Calculated properties

## TlBiSnO$_{6}$ (P312)
DFT-HSE06 results
theoretical band gap: 0.89 eV